DFT results

When vanadium at the hafnium position in baddeleyite-type HfO₂ (charge 0, spin 1/2, about C1 symmetry, nucleus: O with 1 V at 1.95 Å and 2 Hf at 2.05 to 2.06 Å, 1.95 Å from the atom with the most spin) is calculated with DD-PBE0 on HSE06 geometries, the ¹⁷O isotropic hyperfine coupling constant is 3.05 MHz, the A_dip(¹⁷O) (A∥ = A_iso + 2A_dip) is -3.40 MHz, the ¹⁷O NQCC is -2.55 MHz and the net unpaired spin inside the atomic Voronoi polyhedron is 0.000 electrons.